We ran r²SCAN on an additional sodium atom in the amorphous Ta₂N matrix (relaxed from the largest voids, mean over sites) (remark: this method missed its lab check; a learned potential made the glass; the glass settled further at some sites; a lower path may be missing; an estimate, as the glass settled further at some sites; single hops understate the barrier to diffusion) and found that its saddle-point solution energy of the lowest-barrier hop vs. bulk Na is 4.15 eV. We ran PBEsol on r²SCAN geometries on an additional antimony atom in the amorphous NbN matrix (relaxed from the largest voids, mean over sites) (remark: the same calculation in r2SCAN missed its lab check; a learned potential made the glass; other atoms move most in some hops; an estimate, as the glass settled further at some sites; the glass settled further at some sites; single hops understate the barrier to diffusion) and found that its saddle-point solution energy of the lowest-barrier hop vs. bulk Sb is 3.60 eV.